First-principles data

tetragonal SnK2Cl6
functional: r2SCAN
remark: doubtful
hole conductivity effective mass (directional harmonic mean): 1.574 m₀